Computed values

Formula  Case  experiment  Functional  Theoretical smallest direct gap [eV]
B1 sodium bromide  +4.5% equibiaxial strain in (001)  unstrained NaBr (NaCl structure, Fm-3m): band gap = 7.5 eV  GW (G0W0@PBE)  6.338